First-principles data

| Formula | Space group | System | Method | Result |
|---|---|---|---|---|
| RuZrLiP | F-43m | - | TASK | computed smallest direct gap 2.545 eV |
| Sc2Sn2Te5 | P-3m1 | - | r2SCAN+rVV10 | computed smallest direct gap 0.588 eV |
| calcium magnesium dioxide | Pmmn | under biaxial strain of +1.6% in the (001) plane | HSE06 | computed smallest direct gap 5.716 eV |
| Al5Ga2As4Sb3 | R3m | - | HSE06 | computed smallest direct gap 0.543 eV; hole mass (harmonic mean over directions) 0.220 m_e |